Experiment gives SnTe (Fm-3m) a formation enthalpy of -14.5 kcal/mol, or -0.314 eV/atom (298 K). vdW-DF2 gives rock-salt tin telluride an E_f of -0.3 eV atom⁻¹.